Simulation summary

| crystal | system | functional | remark | share of the valence band maximum on layer 6 from the bottom [%] | conduction band minimum relative to the vacuum above (at 0.53 of the way from Γ to K) [eV] | share of the conduction band minimum on layer 1 from the bottom [%] | share of the conduction band minimum on layer 2 from the bottom [%] | share of the conduction band minimum on layer 3 from the bottom [%] | share of the conduction band minimum on layer 4 from the bottom [%] |
|---|---|---|---|---|---|---|---|---|---|
| a 6-layer stack of WS2 in AbA BcB AbA BcB CaC BcB stacking | sites lettered from the bottom, anions in capitals | r2SCAN+rVV10 | not checked against measurements | 7 | -4.087 | 9 | 21 | 38 | 22 |